| Compound | Symmetry | Case | Functional | Remark | Result |
|---|---|---|---|---|---|
| MgMoN2 | P63/mmc | Gd substituting for Mo, 1 in 8 | PBEsol+SOC | doubtful | net spin moment of the cell 7.085 μB; largest spin moment on one atom 6.665 μB; largest orbital moment on one atom, in size 0.007 μB |
| Mg1 S3 Zn2 | Pmn21, orthorhombic | S-site P (next to 1 Mg and 3 Zn), 1 in 12 | r2SCAN+rVV10 | - | net spin moment of the cell 1 μB; largest spin moment on one atom 0.368 μB |
| β-Li3TaO4 | C2/c, monoclinic | Ta-site Ge, 1 in 4 | DFT (LDA) | - | net spin moment of the cell 1 μB; largest spin moment on one atom 0.431 μB |
| akimotoite (MgSiO3) | R-3, rhombohedral | Mg-site Rh, 1 in 14 | DFT-PBEsol | - | net spin moment of the cell 1 μB |
| 21R-SiC | R3m | Na substituting for Si (site 6 of 7), 3.57% Na | DFT-PBEsol | - | net spin moment of the cell 1 μB; largest spin moment on one atom 0.248 μB |
| Ca1 Cl6 Cs1 Mn1 | C2, monoclinic | neutral native Cs interstitial, 27-atom cell | DFT-PBEsol | - | net spin moment of the cell 13 μB; largest spin moment on one atom 4.079 μB |
| SnGe2SiSe8 | P2 | Al substituting for Ge (site 2 of 2), 1 in 8 | hybrid DFT (HSE06) | - | net spin moment of the cell 1 μB; largest spin moment on one atom 0.056 μB |
| Ga2S2Te | I41md | Mo substituting for Ga, 1 in 16 | PBEsol+SOC | doubtful: the run may have ended in a false, metastable or unconverged electronic or spin state | net spin moment of the cell 1.015 μB; largest spin moment on one atom 0.756 μB; largest orbital moment on one atom, in size 0.029 μB |